crystal & symmetry & system & method & remark & density of states within about 0.2 eV of the Fermi level [states/eV per atom] \\
\hline
PdAu & R-3m & (11-20) surface, 7.0 Å film & rSCAN & - & 0.615 \\
ZrN & - & (10-10)-oriented film, thickness ≈ 8 Å, Nb substituted for the outermost Zr & DFT-PBE & - & 0.385 \\
orthorhombic Te(1 0 0) slab & Cmmm & thickness t = 4.5 Å & DFT-PBEsol & doubtful & 0.962 \\
γ''-FeN(1 1 0) slab & - & thickness t = 10.3 Å & DFT-PBEsol & doubtful & 0.733 \\